Formula, Case, Method, Remark, Relative energy (wurtzite phase = 0) [meV per formula unit]
zinc blende ZnO with Na on 8.33% of the cation sites and Sc on 8.33% of the cation sites, "stress-free, one quasi-random Zn40Na4Sc4O48 cell", r²SCAN, not checked against measurements, 18.4